compound & case & theory & remark & Zn 1s XPS binding energy shift (initial-state approximation) referenced to the mean of all Zn sites in the defect-free film [eV] & initial-state Zn 1s core-level shift (CLS) from the same atom's binding energy in the pristine structure [eV] \\
\hline
amorphous In-Zn-O with In:Zn = 1:5 & Zn atom (bonded to 5 O; 3.72 Å from the defect) at interstitial H (charge -1; as H on metal; nearest metals Zn at 1.6 Å, Zn at 1.8 Å, Zn at 2.2 Å, Zn at 3.3 Å and Zn at 3.3 Å) & DFT (r2SCAN) & not checked against measurements; a learned potential made the glass; usually not the lowest form at this charge; includes a lasting rearrangement of the glass; without the cell's charged background, about 0.2 eV higher per unit of positive charge; with the core hole its sign may differ & -0.05 & 0.04 \\